Simulation summary

r2SCAN+rVV10 with HSE06 band edges run on Fd-3m MgAl2O4(111) on P63mc GaN(11-20) finished: valence band discontinuity ΔE_v (positive if higher in the film) = -0.752 eV, conduction band discontinuity ΔE_c (positive if higher in the film) = 3.32 eV
r2SCAN+rVV10 with HSE06 band edges run on GaF₃ (011̄2) deposited on Bi₂Se₃ (0001) finished: valence band discontinuity ΔE_v (positive if higher in the film) = -7.11 eV, conduction band discontinuity ΔE_c (positive if higher in the film) = 0.435 eV
r2SCAN+rVV10 with HSE06 band edges run on CaSe (100) deposited on cubic CuI (110), coincidence cell 2 finished: valence band discontinuity ΔE_v (positive if higher in the film) = -0.770 eV, conduction band discontinuity ΔE_c (positive if higher in the film) = -0.479 eV
r2SCAN+rVV10 with HSE06 band edges run on AlN (101̄0) deposited on InPS₄ (100) finished: valence band discontinuity ΔE_v (positive if higher in the film) = -0.689 eV, conduction band discontinuity ΔE_c (positive if higher in the film) = 1.49 eV
r2SCAN+rVV10 with HSE06 band edges run on Fm-3m Na2S(111) on Fm-3m Li2Te(111) finished: valence band discontinuity ΔE_v (positive if higher in the film) = -0.972 eV, conduction band discontinuity ΔE_c (positive if higher in the film) = -0.306 eV
r2SCAN+rVV10 with HSE06 band edges run on NaCl (100) deposited on ScPO₄ (110) finished: valence band discontinuity ΔE_v (positive if higher in the film) = 1.22 eV, conduction band discontinuity ΔE_c (positive if higher in the film) = 1.20 eV
r2SCAN+rVV10 with HSE06 band edges run on LiBr (100) deposited on TlInS₂ (101̄0), coincidence cell 2 finished: valence band discontinuity ΔE_v (positive if higher in the film) = -1.46 eV, conduction band discontinuity ΔE_c (positive if higher in the film) = 3.89 eV
r2SCAN+rVV10 with HSE06 band edges run on LaBO₃ (101) deposited on PbSe (100) finished: valence band discontinuity ΔE_v (positive if higher in the film) = -3.22 eV, conduction band discontinuity ΔE_c (positive if higher in the film) = 3.20 eV
r2SCAN+rVV10 with HSE06 band edges run on Pnma Ca2SiO4(100) on Pnma Ca2GeO4(100) finished: valence band discontinuity ΔE_v (positive if higher in the film) = 0.152 eV, conduction band discontinuity ΔE_c (positive if higher in the film) = 0.630 eV
r2SCAN+rVV10 with HSE06 band edges run on WS₂ (0001) deposited on GaS (0001) finished: valence band discontinuity ΔE_v (positive if higher in the film) = 0.765 eV, conduction band discontinuity ΔE_c (positive if higher in the film) = -0.00910 eV
r2SCAN+rVV10 with HSE06 band edges run on Ba₂ZrO₄ (001) deposited on monoclinic Ga₂O₃ (100) finished: valence band discontinuity ΔE_v (positive if higher in the film) = 1.08 eV, conduction band discontinuity ΔE_c (positive if higher in the film) = 1.52 eV
r2SCAN+rVV10 with HSE06 band edges run on Pca21 ZrO2(100) on 4H SiC(11-20) finished: valence band discontinuity ΔE_v (positive if higher in the film) = -2.91 eV, conduction band discontinuity ΔE_c (positive if higher in the film) = -0.556 eV